Sn on the Ga site (SnGa) in As1 Ga1 in P3̄m1, No. 164 (substituted fraction x = 1/18) was studied in r²SCAN (remark: doubtful: it includes the strain energy of another functional's geometry), where its energy of substitution equals 0.1 eV. Within PET-OMat-S (machine-learned potential), Ga substituting for Hg in CdHg2Te3 in C2 (1 in 8) is found to have an energy of substitution of 0.0 eV. Within optB88-vdW, Sn substituting for Mo (next to 2 Mo, 2 S, 3 Se and 1 Te) in a sheet of Mo2Se2TeS (1 in 12) (remark: doubtful: it includes the strain energy of another functional's geometry) is found to have an energy of substitution of 1.8 eV. Within SCAN, Pb substituting for Al in fluorite-type PtAl2 in Fm-3m (1 in 16) (remark: doubtful: it includes the strain energy of another functional's geometry) is found to have an energy of substitution of 2.3 eV. Bi on the Se site (BiSe) (site 1 of 4) in Mo1 S2 Se2 W1 in P3m1, No. 156 (substituted fraction x = 1/12) was studied in GGA-PBE (remark: doubtful: it includes the strain energy of another functional's geometry), where its energy of substitution equals 2.0 eV. Ti substituting for Nb in TaNbO5 in Pm (1 in 4) was studied in LDA (remark: doubtful: it includes the strain energy of another functional's geometry), where its energy of substitution equals 1.0 eV. Within LDA, Mg on the Al site (MgAl) (next to 4 P) in ordered AlP₀.₇₅As₀.₂₅ in Amm2, No. 38 (1-in-16 doping, with -1.2% equibiaxial strain parallel to (001)) is found to have an energy of substitution of 1.1 eV. Within LDA, Sn on the Si site (SnSi) (next to 4 Co, 2 Ni and 2 Si) in Co1 Ni1 Si2 in Pmc2₁, No. 26 (substituted fraction x = 1/16) (remark: doubtful: it includes the strain energy of another functional's geometry) is found to have an energy of substitution of 1.7 eV. Within LDA, Se on the B site (SeB) (site 2 of 3) in B4 Y1 in P4/mbm, No. 127 (substituted fraction x = 1/32) is found to have an energy of substitution of 7.2 eV. Within PET-OMat-S (machine-learned potential), P substituting for Ge (next to 4 Ge) in Ge3Si in P63mc (1 in 24) is found to have an energy of substitution of 0.2 eV. In on the Cd site (InCd) (next to 1 S and 3 Se) in Cd1 S1 Se1 Zn1 in P3m1, No. 156 (substituted fraction x = 1/8) was studied in GGA-PBE, where its energy of substitution equals 0.8 eV. Within PET-OMat-S (machine-learned potential), As on the S site (AsS) (site 1 of 5) in Hf2 S5 Se3 Sn2 in P1, No. 1 (substituted fraction x = 1/10) (remark: doubtful: it includes the strain energy of another functional's geometry) is found to have an energy of substitution of 2.7 eV.